Simulation summary

Formula	Symmetry	System	Functional	Remark	Sb defect formation energy (reference: elemental bulk Sb) [eV]
W	Pm-3n	Sb on W's site, the lowest of the inequivalent sites	PBEsol on r²SCAN geometries	not checked against measurements	1.72